Crystal  Method  Result
vacancy-containing Ru (10-13) grain boundary (large-volume Ru site vacant)  r²SCAN (our DFT code, on a learned potential's structure, mesh ang: 32)  segregation energy per defect -0.235 eV; boundary energy 2.721 J/m²
Σ27(115) Co GB with Si_Co at the small-volume site  LDA (VASP, mesh ang: 32)  segregation energy per defect -0.0300 eV
W Σ7(123) GB with interstitial H at site 2  PET-MAD (a learned potential)  segregation energy per defect -1.00 eV; boundary energy 1.42 J/m²; excess volume 0.348 Å
Σ3(111) Cu bicrystal with O inserted at grain-boundary interstitial site 3 (3× supercell)  r²SCAN  segregation energy per defect -0.23 eV; boundary energy -0.19 J/m²; excess volume 0.589 Å; specific resistance 1.906 fΩ m²
a Σ11(113) grain boundary in Ir with O in hole 1  r²SCAN (our DFT code, on a learned potential's structure, grain ang: 15, mesh ang: 48, relaxed ang: 10)  segregation energy per defect -1.70 eV; boundary energy -1.58 J/m²
Σ = 5 (100) twist boundary in cobalt with fluorine occupying interstice 3, nitrogen replacing the host atom at the most open site and boron replacing that at the most compressed site  r²SCAN  segregation energy per defect -1.29 eV; boundary energy -0.78 J/m²; excess volume 0.963 Å; specific resistance 1.217 fΩ m²
S-doped Cu Σ17(223) grain boundary (spacious substitutional site)  r²SCAN (VASP, on a learned potential's structure, coarse mesh)  segregation energy per defect -0.17 eV
S-decorated (10-15) grain boundary of Ru (interstitial site no. 1)  PET-MAD (a learned potential, grain ang: 18, relaxed ang: 13)  segregation energy per defect -1.29 eV; boundary energy 1.03 J/m²; excess volume 0.462 Å
a Σ3(112) grain boundary in W with F in hole 1 and P in hole 3 and S for its tight atom, in a 3-fold cell  r²SCAN (our DFT code, on a learned potential's structure, mesh ang: 32)  segregation energy per defect -0.64 eV
a Σ9(221) grain boundary in Ir with P in hole 1  r²SCAN  segregation energy per defect -1.88 eV; boundary energy -0.0800 J/m²; excess volume 0.664 Å
a Σ3(112) grain boundary in W with Si for its roomy atom  PET-MAD (a learned potential)  segregation energy per defect -0.68 eV; excess volume 1.11 Å
Σ19(331) Rh grain boundary (model 2, 3× cell) co-doped with H (interstitial site 2) and O (tight substitutional site)  r²SCAN (VASP, on a learned potential's structure, cutoff ev: 450, mesh ang: 32, semicore: True)  segregation energy per defect -0.24 eV; boundary energy 1.27 J/m²